DFT results

| crystal | symmetry | case | method | remark | B0 [GPa] |
|---|---|---|---|---|---|
| Hf4TiBN4 | I4/m | - | MACE-MPA-0 (machine-learned potential) | - | 263 |
| Nb-Fe-Ni compound Nb2Fe3Ni4 | C2/m | - | SevenNet-l3i5 (machine-learned potential) | - | 162 |
| potassium gallium bromide (KGaBr6) | P1 | in the unit cell of RbGaBr6 | DFT (PBEsol) | - | 4 |
| InAlPSb | P3m1 | - | DFT (PBEsol) | - | 59 |
| Rh-Cu-Al compound RhCu4Al5 | C2/m | - | DFT (PBEsol) | - | 136 |
| Ba4SbAsBr2 | I-4m2 | in the unit cell of Sr4SbAsBr2 | r2SCAN meta-GGA | - | 49 |
| gold indium sulfide (AuInS2) | P42/m | - | DFT-LDA | doubtful: it relaxed to a cell whose proportions differ from the given one's by over 8% | 20 |
| D022-MgAl3 | I4/mmm | - | r2SCAN meta-GGA | - | 75 |
| Zr2V2C3N | R-3m | in the unit cell of Ti2V2C3N | r2SCAN meta-GGA | - | 461 |
| Ti-V-Mo-Co compound Ti3V3MoCo | R-3 | - | MACE-MPA-0 (machine-learned potential) | - | 125 |
| AlB2-type BaGa2 | - | - | SOGGA11 | - | 31 |
| La-Pt-Sn compound LaPtSn | F-43m | - | MACE-MPA-0 (machine-learned potential) | - | 75 |
| Al8As7Sb | R3 | - | MACE-MPA-0+D3(BJ) (machine-learned potential) | - | 69 |
| Mn-Fe-Ru-Pd compound MnFe8Ru3Pd4 | P4mm | - | MACE-MPA-0 (machine-learned potential) | - | 151 |
| Hf2Cu2GeSiAs2 | P-4m2 | - | DFT (PBEsol) | - | 138 |
| Fe-Hg compound Fe5Hg | Cmmm | - | MACE-MPA-0 (machine-learned potential) | - | 161 |
| Ba2SbBr | R-3m | - | DFT (PBEsol) | - | 23 |
| Cs2AgCuTe2 | P-6m2 | - | AM05 | - | 30 |
| titanium aluminum nitride (Ti7AlN2) | Fm-3m | - | r2SCAN meta-GGA | - | 172 |
| TiSeS4 | P2/m | - | rev-vdW-DF2 | - | 39 |
| calcium iridium zinc oxide (Ca2IrZnO6) | C2/m | - | PET-OMat-S (machine-learned potential) | - | 131 |
| Zr-Ta-Mo compound ZrTaMo4 | Cmmm | - | EAM (force field) | - | 229 |
| AgScSe2 | P3m1 | - | PET-MAD-S 1.6 (machine-learned potential) | - | 62 |
| manganese zinc nitride (Mn2Zn2N) | P4/mmm | - | MACE-MPA-0 (machine-learned potential) | - | 87 |